Computed values

DFT-HSE06 predicts that orthorhombic Cs₄Sb₂O₅ in Amm2 has a theoretical minimum direct energy gap of 3.52 eV.